DFT results

We ran r2SCAN on a Ga atom (bonded to 5 O; 3.89 Å from the defect) at an O vacancy holding one H (charge -1; as H on metal; the missing O was bonded to 1 In and 3 Zn; nearest metals In at 1.4 Å, Zn at 2.2 Å, Zn at 2.4 Å, Zn at 3.0 Å and In at 3.2 Å) in amorphous InGaZnO4 (remark: such values missed their lab check; a learned potential made the glass; metals trap two of the electrons, and in HSE06 such forms are almost never as stable as charge +1; includes a lasting rearrangement of the glass) and found that its ⁷¹Ga NMR quadrupolar coupling parameter C_Q is 9.7 MHz and its electric-field-gradient (EFG) asymmetry η is 0.61.

When a Ga atom (bonded to 4 O at 1.82 to 1.86 Å) (the lower in coupling of 2 such) in amorphous 1:3:2 indium-gallium-zinc oxide (defect-free, quenched sample 2) is calculated with r2SCAN (remark: such values missed their lab check; a learned potential made the glass), the ⁷¹Ga NMR quadrupolar coupling parameter C_Q is -13.3 MHz and the electric-field-gradient (EFG) asymmetry η is 0.43.

We ran r2SCAN on a Ga atom (bonded to 5 O at 1.85 to 2.25 Å) in amorphous Ga2O3 (defect-free, quenched sample 4) (remark: such values missed their lab check; a learned potential made the glass) and found that its ⁷¹Ga NMR quadrupolar coupling parameter C_Q is -17.9 MHz and its electric-field-gradient (EFG) asymmetry η is 0.27.

When a Ga atom (bonded to 4 O; 3.19 Å from the defect) at interstitial H (charge -1; as a hydroxyl; nearest metals Zn at 2.5 Å, Zn at 2.5 Å, Zn at 2.5 Å, Ga at 3.2 Å and Ga at 3.2 Å) in amorphous 1:2:1 indium-gallium-zinc oxide is calculated with r2SCAN (remark: such values missed their lab check; a learned potential made the glass; metals trap two of the electrons, and in HSE06 such forms are almost never as stable as charge +1; includes a lasting rearrangement of the glass), the ⁷¹Ga NMR quadrupolar coupling parameter C_Q is 10.5 MHz and the electric-field-gradient (EFG) asymmetry η is 0.63.

When a Ga atom (bonded to 4 O at 1.79 to 1.92 Å) in amorphous 1:3:6 indium-gallium-zinc oxide (defect-free, quenched sample 2) is calculated with HSE06 on r²SCAN geometries (remark: such values missed their lab check; a learned potential made the glass), the ⁷¹Ga NMR quadrupolar coupling parameter C_Q is -22.8 MHz.

We ran r2SCAN on a Ga atom (bonded to 4 O; 3.43 Å from the defect) at interstitial H (charge -1; as a hydroxyl; nearest metals Ga at 2.7 Å, In at 2.7 Å, In at 2.8 Å, In at 2.9 Å and In at 3.1 Å) in amorphous 2:2:1 indium-gallium-zinc oxide (remark: such values missed their lab check; a learned potential made the glass; metals trap two of the electrons, and in HSE06 such forms are almost never as stable as charge +1) and found that its ⁷¹Ga NMR quadrupolar coupling parameter C_Q is -14.0 MHz and its electric-field-gradient (EFG) asymmetry η is 0.06.